DFT results

| Compound | Case | Method | Remark | Log10 of the rate constant of crossing the barrier in s⁻¹ (from the adsorbed state, 100 °C) | Log10 of the rate constant of crossing the barrier in s⁻¹ (from the adsorbed state, 200 °C) | Log10 of the rate constant of crossing the barrier in s⁻¹ (from the adsorbed state, 300 °C) | Log10 of the rate constant of crossing the barrier in s⁻¹ (from the adsorbed state, 400 °C) |
|---|---|---|---|---|---|---|---|
| α-cristobalite SiO₂(101) with single silanols (one OH per surface Si) at 4.9 per nm² | reaction O-AlMe2* + N2H4 → O-AlMe(NHNH2)* + CH4 (co-reactant's ligand exchange; following O-H* + AlMe3 → O-AlMe2* + CH4; the grafted Al is bonded to one O and one OH of the surface), lateral cell area of 1.63 nm² | transition-state theory on rev-vdW-DF2//r2SCAN+rVV10 | r2SCAN+rVV10 missed its lab check on barriers | 2.7 | 4.6 | 5.8 | 6.7 |